Crystal, Symmetry, System, Method, Remark, Result
indium tin oxide In4SnO8, "C2/m, #12", uniaxially strained by -0.8% along [001], r2SCAN, without LO-TO splitting, highest zone-center phonon frequency 719 cm-1
rubidium lithium thallium chloride Rb2LiTlCl6, "Fm-3m, #225", -, HSE06, -, theoretical smallest direct gap 2.919 eV
Ti2PdAg intermetallic, "Fm-3m, #225", in the Sc2PdAg lattice, r2SCAN+rVV10, -, net magnetic moment 0.7 μB/atom
Ti2Ru intermetallic, "P-3m1, #164", -, MS-B86bl, -, theoretical band gap 0.0 eV
GaYO2Se, "P4mm, #99", -, GW (G0W0@HSE06), -, theoretical band gap 3.2 eV
zinc cadmium indium sulfide Zn3Cd2In2S8, "F222, #22", "biaxially strained by -3.6% in the (001) plane, cell otherwise fixed", HSE06, without LO-TO splitting, highest zone-center phonon frequency 357 cm-1
CaCu intermetallic, "Cmcm, #63", -, SevenNet-0 (machine-learned potential), without LO-TO splitting, highest zone-center phonon frequency 175 cm-1
ZnPb2SSe2, "Imm2, #44", -, r2SCAN, -, mean electron effective mass 0.26 m_e
RuCu8 intermetallic, "I4/mmm, #139", -, GFN1-xTB (tight binding), -, lowest optical phonon at the zone centre (negative if imaginary) 76.22 cm⁻¹
strontium aluminum titanium oxide SrAl2TiO6, "R-3, #148", -, DD-r2SCANH, -, theoretical band gap 6.7 eV
Ca8Pd3Au intermetallic, "P422, #89", -, r2SCAN+D3(BJ)-ATM, -, volume 28 Å³/atom
wurtzite cadmium telluride, -, "[11-20], [1-100] shear strain component = +4.5%", mBEEF, -, energy relative to the unstrained cell 3.129 meV/atom; shear stress 0.624 GPa
PbHgCu2S2Se2, "Fmm2, #42", -, LAK, doubtful: it includes the strain energy of another functional's geometry, formation energy -0.3 eV/atom
T′-lanthanum cuprate, -, biaxially strained by +2% in the (110) plane, AM05, -, density of states within about 0.2 eV of the Fermi level 0.140 states/eV per atom
CuRh2Pt, I4/mmm, -, PBEsol, -, bulk modulus 261 GPa
TaZr2W2Mo intermetallic, "Amm2, #38", -, PET-OMAD-S (machine-learned potential), -, bulk modulus 172 GPa